First-principles data

| compound | space group | theory | remark | mixing enthalpy with respect to P-1 CaCl4 and P-1 CaBr4 [meV per atom] |
|---|---|---|---|---|
| ordered CaBr3.5Cl0.5 | No. 1 | r2SCAN+D4 | doubtful: it includes the strain energy of another functional's geometry | 25.82 |